PbMg8Si7F48 [R-3], (10-11) surface by r²SCAN (remark: perhaps lowered by a distortion) => surface energy 1.14 J m-2
orthorhombic InGaTeSe [Pnma] by r²SCAN => E_f -0.56 eV/atom
orthorhombic NaNb2O4 [Pmmn] by r²SCAN => volume per atom 13.0 Å³ per atom
orthorhombic Zr3O3N2 [Cmcm] by r²SCAN => Eb (hydrogenic donor) 79.8 meV, effective Bohr radius of a hydrogenic donor 4.7 angstrom, static relative permittivity εr screening a point charge 18.5
tetragonal YInAs [P4/nmm] by r²SCAN => volume per atom 24.6 Å³ per atom
orthorhombic Zn2InAsTe2 [Pmn21] by r2SCAN+rVV10 => net spin moment 0.00 μB per atom
tetragonal CsIn2Al2Sb3Te2 [P-4m2] by r2SCAN+rVV10 => B0 36 GPa
tetragonal BaTh2W6Si6C3 [P4/mmm] by r²SCAN => B0 170 GPa